DFT results

According to r²SCAN+rVV10, rhombohedral Sc5Sb4S (R-3m, no. 166) has a modulus of rigidity (G) of 46 GPa and a Young's modulus E of 114 GPa.